Simulation summary

X1-La2SiO5, (10-1) face, O termination above 2 O
functional: r2SCAN meta-GGA
filled surface-state level above Ev: 0.21 eV
unoccupied surface-state position below the conduction band edge: 0.23 eV
half the trace of the surface stress tensor (tensile positive): 1.4 N/m

BaCoN3 [C2/m], (001) face, N termination above N
functional: r2SCAN meta-GGA
outward shift δz of outer N atoms with respect to mid-slab: -0.10 Å